{"compound": "bare Mo(110)", "system": "Ti atom (bonded to 4 Br, and to 4 Mo of the surface) of intact adsorbed TiBr4, coverage 0.89 per nm²", "method": "PBEsol ΔSCF on r2SCAN+rVV10 geometries", "remark": "its lab check passed, but had no case like this; partly dissociated, with a bond stretched by over 18%; its calibration, in a metal, may not carry over; at best metastable, as a reacted form is lower; less sure for a transition metal in a compound", "BE(Ti 2p3/2) relative to the Fermi edge with single-line experimental calibration [eV]": 453.96}
{"compound": "the reaction CH3NH* → CH3N* + H* on Al/Cu-terminated θ-CuAl2(101)", "method": "r2SCAN+rVV10//rev-vdW-DF2", "remark": "the same calculation in rev-vdW-DF2 missed its lab check", "forward activation barrier from the adsorbed reactant [eV]": 1.58}
{"compound": "monolayer MoS2, with one top S in 16 missing", "system": "etch step O2(g) → O (on 1 Mo and 1 S) + O (on 3 Mo) (O2 breaking its O-O bond), 1.40 nm² cell", "method": "HSE06-D3(BJ)//r2SCAN+rVV10", "remark": "not checked against measurements; a lower path may exist; a spin crossing wasn't calculated", "activation barrier relative to the adsorbed reactants [eV]": 1.38, "ΔE‡ measured from the separated reactants [eV]": -0.67, "ΔE‡_rev [eV]": 2.97}
{"compound": "gaseous WCl5(NEt2)", "system": "name: pentachloro(diethylamido)tungsten", "method": "ωB97X-D3(BJ)", "largest Cl–W–N bond angle [degrees]": 180}
{"compound": "P42/nmc tetragonal Hf₀.₅Zr₀.₅O₂ containing 3.12% strontium and 6.25% tantalum on the metal sites", "system": "stress-free, one quasi-random Zr15Hf14Ta2SrO64 cell", "method": "r²SCAN", "remark": "not checked against measurements; the tetragonal cell is distorted, and is tetragonal only on average", "orientationally averaged ε∞": 4.93}
{"compound": "HfO2", "space_group": "Pca21", "system": "N on O's site next to Sc on Hf's site, charge +3, spin 1/2, on the O site with 3 Hf at a mean 2.10 Å, about C1 symmetry, nucleus: Hf with 6 O at 2.04 to 2.23 Å and 1 N at 2.30 Å, 2.3 Å from the atom with the most spin", "method": "r2SCAN on HSE06 geometries", "remark": "the electron may be partly the host's own; the isotropic part lacks core polarization", "isotropic hyperfine coupling constant of ¹⁷⁷Hf [MHz]": -10.5, "¹⁷⁷Hf dipolar HFC A_dip (A∥ = A_iso + 2A_dip) [MHz]": 0.78}
{"compound": "clean Ru(0001)", "system": "C atom (bonded to 2 H, O and C; one of 4 alike) of intact adsorbed Hf(OEt)4, coverage 0.63 per nm²", "method": "PBEsol ΔSCF on r2SCAN+rVV10 geometries", "remark": "its lab check passed, but had no case like this", "BE(C 1s) relative to the Fermi edge with single-line experimental calibration [eV]": 285.74}
{"compound": "alpha-Al₂O₃", "system": "iridium interstitial defect (Irᵢ), charge 0, spin 1/2, about C1 symmetry, nucleus: O with 3 Al at 1.84 to 1.88 Å and 1 Ir at 2.01 Å, 2.01 Å from the atom with the most spin", "method": "HSE", "remark": "this charge is never the stable one", "a_iso(¹⁷O) [MHz]": -27.2, "anisotropic ¹⁷O hyperfine coupling constant b (A∥ = a + 2b) [MHz]": -11.0, "¹⁷O CQ [MHz]": -4.03, "EFG asymmetry parameter η": 0.25, "spin density integrated over the atom's Voronoi cell [electrons]": 0.058, "site-projected net spin of s character (PAW sphere) [electrons]": 0.003}
{"compound": "amorphous Ta₂O₅ with 4.7 OH groups/nm²", "system": "surface O atom (bonded to H and 2 Ta, and to Zr of the adsorbate; donating an H bond to N; 1.7 Å below the adsorbate-free surface's top heavy atom) beside the adsorbed product of the step O-H* + Zr(NMe2)4 → O-Zr(NMe2)3* + HNMe2, coverage 0.79 per nm²", "method": "HSE06 ΔSCF on r2SCAN+rVV10 geometries", "remark": "its lab check passed, but had no case like this; one small patch, and a learned potential made the glass; the surface is metastable, as it has a lower form; the product may have lower forms", "O 1s binding energy (referenced to the vacuum level of the adsorbate-free surface, calibrated to one measured line) [eV]": 536.74, "O 1s CLS relative to the substrate component [eV]": 1.42}
{"compound": "aqueous equilibrium [Ru(H₂O)₆]²⁺ + C₁₀H₁₂N₂O₈⁴⁻ ⇌ [Ru(C₁₀H₁₂N₂O₈)(H₂O)]²⁻ + 5 H₂O", "system": "ligand, in any protonation state: ethylenediaminetetraacetate", "method": "PBE0-D3(BJ)/SMD//B3LYP-D4 with 12 explicit outer waters", "remark": "the same calculation in ωB97M-V/SMD missed its lab check; the method's mean absolute error on like measurements is 3.3 log units; a structure keeps a stray imaginary mode", "binding constant expressed as log10 K at 25 °C": 44.5}
{"compound": "F transfer from adsorbed SiFI₃ to the Si/Ti-terminated C54-TiSi₂(131) surface (unit cell with a < b < c) to give SiI₃* and F*", "method": "rev-vdW-DF2", "remark": "this method missed its lab check; the path may rise further; it probably has a faster way to split; only an estimate, as no saddle converged", "transition-state energy referenced to the vapor-phase reactant [eV]": -2.04}
{"compound": "aqueous cleavage of the Si-O bond of Si(NH2)(OH)2-OSiH3 (a cluster model of silicon oxynitride) by HO2⁻ (keeping its O-O bond)", "system": "3 further explicit waters, etchant at 1 mol/L, associative path", "method": "r2SCAN-D4/SMD//B3LYP-D4", "remark": "this method missed its lab check", "free energy of adduct intermediate IM3 with respect to the isolated reactants at 25 °C [kJ mol⁻¹]": -5.1, "free energy of the Si–O bond-breaking transition state TS4 relative to the isolated reactants at 25 °C [kJ mol⁻¹]": 27.6, "G(product complex) − G(separated reactants) at 25 °C [kJ mol⁻¹]": -35.9}
{"compound": "entrance-channel complex of the protolysis RhCl(PF₃)₂(g) + CH₃CH(CH₃)OH(g) → Rh(CH₃CH(CH₃)O)(PF₃)₂(g) + HCl(g)", "system": "singlet", "method": "ωB97M-V//ωB97X-D3(BJ)", "remark": "not checked against measurements", "relative enthalpy ΔH at 298 K (isolated reactants taken as zero) [kJ mol⁻¹]": -123.2}
{"compound": "an O vacancy with added F near the interface of amorphous La2O3 on amorphous SiO2", "system": "0.5 Å into the amorphous La2O3 from interface 1", "method": "HISS", "remark": "one site in one model; not checked against measurements", "energy released on binding a free F atom, with the defect in charge state +1 both before and after [eV]": 6.96, "binding energy Eb referenced to an isolated F atom, positive for a bound state, for the Fermi level at the middle of the amorphous La₂O₃ band gap [eV]": 6.92}
{"compound": "Pt(CH₃)₂(CO) + HI → PtH(CH₃)₂I(CO) (gas phase, oxidative addition)", "method": "ωB97X-D3(BJ)", "remark": "a species has a lower, rearranged form", "I–H distance in the product (broken bond) [Å]": 3.94, "residual I···H Mayer bond order in the product after cleavage of that bond": 0.07, "Pt–I internuclear separation for the product's new bond [Å]": 2.62, "MBO of the newly formed Pt–I bond in the product": 0.74, "Pt–H internuclear separation for the product's new bond [Å]": 1.53, "MBO of the newly formed Pt–H bond in the product": 0.82}
{"compound": "InGaZnO₄", "space_group": "P2/m", "system": "pair made of nitrogen replacing oxygen and a zinc-on-gallium antisite defect (N_{O}–Zn_{Ga}), with its cations ordered, on the O site with 2 Ga + 2 Zn neighbours at a mean 1.99 Å, net spin 2 μB at charge 0 and 1 μB at charge -1, in a metastable form at charge -1", "method": "HSE", "remark": "one charge is never the lowest (negative U); the pair isn't bound at some charges; such barriers missed their lab check, and real ones can be far lower", "classical activation energy for electron capture at charge 0, from the CC diagram [eV]": 0.21, "Marcus barrier for conduction-band electron capture by the 0 charge state [eV]": 0.30, "classical hole capture barrier at charge -1 from the configuration coordinate diagram [eV]": 0.14, "Marcus activation energy for hole capture by the defect in charge state -1 [eV]": 0.08}
{"compound": "grain-boundary F in bcc Ta, S3 (112)[11̄0] symmetric tilt boundary", "system": "one solute atom per 0.80 nm²", "method": "GGA-PBEsol", "remark": "the same calculation in r2SCAN missed its lab check", "min E_seg vs. interstitial solute in bulk Ta (E_seg < 0: segregation favored) [eV]": -0.30}
{"compound": "regular Si-Si bond with added OH near the interface of Si4O5N2 on Si(001)", "system": "1.0 Å into the Si from interface 1", "method": "r²SCAN", "remark": "one site in one model; a lower structure may be missing; its rebonding leaves an atom further out short of a bond; the defect moves or rebonds away from this site; not checked against measurements", "OH-radical binding energy (bound if >0), q = 0 before and after binding [eV]": 2.99}
{"compound": "amorphous TiSi2O6", "system": "reaction Si-O + NH3 → Si-NH2 + H-O of one molecule with one Si-O bond, at one 1.64 Å bond picked for a low transition state, with the attacked Si bonded to 4 O, and the leaving O to 1 Si and 1 Ti at an angle of 140° to the bond", "method": "PBE0-D3(BJ) on r2SCAN+rVV10 geometries", "remark": "barely checked against measurements; a learned potential made the glass; other bonds change too; probably about 0.2 eV too low, to judge by coupled cluster on molecules; the search is unsure in glasses with a metal; includes the molecule's move from another atom, where it may react more easily", "energy barrier relative to the most stable pre-reaction complex at the bond [eV]": 0.99}
{"compound": "Ti(CH₃)Cl₃* + H* -> TiCl₃* + CH₄* step on the Al-terminated Al₃Ti(110) slab", "method": "RPBE//rev-vdW-DF2", "remark": "this method puts whole depositions too far uphill", "reaction energy with each species adsorbed separately [eV]": -0.60}
{"compound": "gallium zinc oxide (amorphous, 5 Ga per 1 Zn)", "system": "Ga atom (bonded to 4 O; 3.30 Å from the defect) at an O vacancy holding one H (charge +1; as H on metal; the missing O was bonded to 2 Ga and 1 Zn; nearest metals Ga at 1.7 Å, Zn at 2.0 Å, Ga at 2.5 Å, Ga at 2.8 Å and Ga at 3.2 Å)", "method": "HSE06 on r2SCAN geometries", "remark": "such values missed their lab check; a learned potential made the glass", "⁷¹Ga C_Q [MHz]": -7.3}
{"compound": "HfZrO₄", "space_group": "Pc", "system": "pair made of fluorine replacing oxygen and gallium replacing hafnium (F_{O}–Ga_{Hf}), polar orthorhombic phase, Hf and Zr in alternate (001) planes, charge +1, spin 1/2, on the O site with 2 Hf and 1 Zr at a mean 2.11 Å, about C1 symmetry, nucleus: Hf with 7 O at 2.01 to 2.40 Å, 2.4 Å from the atom with the most spin", "method": "HSE", "remark": "a lower, rearranged state exists; the isotropic part lacks core polarization", "isotropic hyperfine coupling constant of ¹⁷⁷Hf [MHz]": -10.2, "¹⁷⁷Hf dipolar HFC A_dip (A∥ = A_iso + 2A_dip) [MHz]": -0.68}
{"compound": "reaction Ni(tmeda)Cl2* → NiCl2* + tmeda* on Ni/Si-terminated NiSi(111) precovered with 2.6 Si per nm²", "system": "1.54 nm² cell, tmeda: tetramethylethylenediamine", "method": "rev-vdW-DF2", "remark": "this method missed its lab check on clean surfaces' barriers; an adsorbed state may be short-lived; the saddle has no imaginary mode on a rigid slab; the surface itself rearranges; DFT didn't follow the whole path; further bonds break past the saddle", "forward activation barrier from the adsorbed reactant [eV]": 0.64}
{"compound": "cleavage of the Sn–O bond by aqueous HF₂⁻ in the Sn(OH)₃-OSn(OH)₃ cluster model of SnO₂", "system": "6 further explicit waters, etchant at 1 mol/L, a path on which the metal first binds the new group", "method": "LC-ωPBE-D3(BJ)/SMD//B3LYP-D4", "remark": "this method missed its lab check; the metal has fewer neighbors than in many solids, so may react far more easily than its film; the metal may hold too few waters; ωB97M-V's barriers on metals are below measured ones; forms with a further bridge, which can be much lower, were left out", "activation free energy at 25 °C (largest rise from the reactants or any earlier minimum) [kJ mol⁻¹]": 58.9, "base-10 logarithm of the per-bond Eyring rate in s⁻¹ at 25 °C and an etchant concentration of 1 mol L⁻¹": 2.5}
{"compound": "amorphous 2:3:1 indium-gallium-zinc oxide", "system": "O atom (bonded to 1 In, 1 Ga and 1 Zn; 3.07 Å from the defect) at interstitial H (charge -1; as H on metal; nearest metals Zn at 1.6 Å, Zn at 1.8 Å, In at 2.6 Å, Ga at 3.1 Å and Ga at 3.4 Å)", "method": "HSE06 on r2SCAN geometries", "remark": "such values missed their lab check; a learned potential made the glass; usually not the lowest form at this charge; includes a lasting rearrangement of the glass", "C_Q(¹⁷O) [MHz]": 4.34}
{"compound": "Si-I", "system": "pair made of gold at a substitutional site and tin at a substitutional site (Au_{Si}–Sn_{Si}), charge 0, spin 1/2, about Cs symmetry, nucleus: Si with 4 Si at 2.35 to 2.37 Å, 2.36 Å from the atom with the most spin, mean of 2 alike", "method": "HSE", "remark": "the isotropic part lacks core polarization", "smallest-magnitude principal value of the ²⁹Si hyperfine tensor [MHz]": -8.87, "²⁹Si hyperfine parameter A2 (principal values ordered by magnitude) [MHz]": -9.99, "²⁹Si A-tensor eigenvalue of greatest magnitude [MHz]": -21.4}
{"compound": "normal As-As bond close to the interface between Al₂O₃ and the As-terminated GaAs(001) surface", "system": "1.5 Å into the GaAs from interface 2, the lower As-terminated (001) face of GaAs against Al2O3, total charge 0, reaction: As-As + H2O → As-OH + H-As", "method": "RPBE", "remark": "one path at one site in one model; may include a change elsewhere in the stack; more than one step, with one saddle converged; not checked against measurements", "Ea (forward) [eV]": 2.44, "activation energy for the reverse reaction, Ea,r [eV]": 1.31}
{"compound": "NbN", "space_group": "P6̄m2", "system": "zinc interstitial defect (Znᵢ)", "method": "RPBE on r2SCAN geometries", "remark": "not checked against measurements", "heat of solution of Zn from bulk zinc [eV]": 8.23}
{"compound": "InAl₃As₄", "space_group": "P4̄3m", "system": "gold replacing indium (Au_{In}), an ordered alloy", "method": "r2SCAN with HSE06 band edges", "remark": "spin-orbit coupling matters here, and is left out; less sure for a partly filled d or f shell", "E(−1/−2) - E_VBM [eV]": 1.21, "E_CBM - E(−1/−2) [eV]": 0.95}
{"compound": "zinc blende GaAs", "space_group": "F4̄3m", "system": "pair made of magnesium replacing gallium and oxygen replacing arsenic (Mg_{Ga}–O_{As}), in its lowest form at each charge", "method": "HSE", "change in defect formation energy at -1.5% volumetric strain under hydrostatic deformation, charge state 0 [meV]": -75, "change in defect formation energy at +1.5% volumetric strain under hydrostatic deformation, charge state 0 [meV]": 65, "change in defect formation energy at -2% biaxial strain in the (001) plane, most favorable orientation, charge state 0 [meV]": -199, "change in defect formation energy at +2% biaxial strain in the (001) plane, most favorable orientation, charge state 0 [meV]": 47, "change in defect formation energy at -1% strain under uniaxial stress along [110] for charge state 0, most favorable orientation [meV]": -79, "change in defect formation energy at +1% strain under uniaxial stress along [110] for charge state 0, most favorable orientation [meV]": -17}
{"compound": "O_i in a-Ga-Zn-O (Ga:Zn = 2:1)", "system": "at a site where it rests at charge 0 as a peroxide ion, with O bonded to Ga at 1.96 Å, Zn at 2.02 Å, and O bonded to Zn at 1.98 Å, Ga at 1.98 Å", "method": "DD-PBE0", "remark": "a learned potential made the glass; not checked against measurements, and a related check on crystals missed; one site in one model; includes a lasting rearrangement of the glass", "E_CBM - E(0/−2) [eV]": 2.22, "E(0/−2) - E_VBM [eV]": 2.27}
{"compound": "gaseous In(NCO)3", "system": "name: tris(isocyanato)indium", "method": "G0W0@ωB97X-D3(BJ)//ωB97X-D3(BJ)", "remark": "not checked against measurements", "ionisation energy of occupied level 8, counted from the highest, degenerate levels grouped [eV]": 18.8, "ionisation energy of occupied level 9, counted from the highest, degenerate levels grouped [eV]": 26.5, "ionisation energy of occupied level 10, counted from the highest, degenerate levels grouped [eV]": 29.1, "ionisation energy of occupied level 11, counted from the highest, degenerate levels grouped [eV]": 34.2}